Simulation summary

PBEsol predicts that ScB₄N₅ in I-4, tetragonal (remark: doubtful) has a mean electron mass of 0.79 m_e. HSE06 predicts that SnPbSb₂O₈ in C2/m, monoclinic has a calculated smallest direct gap of 3.052 eV. r2SCAN gives AlNiCoNb in P4₂/mmc, tetragonal (remark: doubtful) a volume of 13.2 Å³/atom. r2SCAN gives Pd₉CoHf₂ in P4/mmm, tetragonal a density of states within about 0.4 eV of the Fermi level of 0.438 states/eV per atom, a spin polarisation near the Fermi level of -14.49 % and a largest spin moment on one atom of 2.448 μB. LDA gives AlMn₄Ti in F-43m, cubic a density of states within about 0.2 eV of the Fermi level of 1.324 states/eV per atom. r2SCAN predicts that Cu₅Lu in F-43m, cubic (in the UCu₅ lattice) has a density of states within about 0.2 eV of the Fermi level of 0.551 states/eV per atom. PBEsol predicts that Fe₅Si₇ in I4mm, tetragonal (under biaxial strain of -3% in the (001) plane, other dimensions fixed) has a mean distance to the nearest neighbour of 2.222 Å, a shortest distance from Fe to its first shell of neighbours of 2.131 Å and a longest distance from Fe to its first shell of neighbours of 2.432 Å. HSE06 predicts that GaNaTe₂ in P-4m2, tetragonal (under biaxial strain of +1% in the (001) plane, other dimensions fixed) has a mean distance to the nearest neighbour of 2.766 Å, a shortest distance from Te to its first shell of neighbours of 2.662 Å and a longest distance from Te to its first shell of neighbours of 2.662 Å.